Task: estimate the r2SCAN+rVV10 result for monoclinic ZrS2O8 (C2/m).
Answer: average nearest-neighbor distance at the 6-coordinate Zr site 2.124 Å

Q: What does rev-vdW-DF2 give for monoclinic Pt2Zr2MoWS12 (C2)?
A: The average nearest-neighbor distance at the 6-coordinate Zr site is 2.572 Å.

Task: estimate the GGA-PBEsol result for monoclinic Zr2S2SeTe (P21/m).
Answer: average nearest-neighbor distance at the 6-coordinate Zr site 2.666 Å

Q: What does HSE give for K2CaZrSe4 (P2/m)?
A: The average nearest-neighbor distance at the 6-coordinate Zr site is 2.736 Å.

Task: estimate the rVV10 result for ZrSnSe2Te2 (P2/m).
Answer: average nearest-neighbor distance at the 6-coordinate Zr site 2.807 Å

Task: estimate the HSE06+D3 result for monoclinic ZrSn2S4Se2 (C2/m).
Answer: average nearest-neighbor distance at the 6-coordinate Zr site 2.650 Å

Q: What does r2SCAN+D3(BJ) give for monoclinic Hf2ZrSe4Te2 (Cm)?
A: The average nearest-neighbor distance at the 6-coordinate Zr site is 2.759 Å.